MgCl2·12H2O in P21/c, #14
functional: r²SCAN+rVV10
average electron effective mass: 0.54 m₀

orthorhombic SrSnO3 in Pnma, #62
functional: r²SCAN shifted to the HSE06 gap
refractive index n along [100] at λ = 589 nm: 1.96
refractive index along the b axis at 589 nm: 1.96
refractive index at 589 nm for light polarized along c: 1.97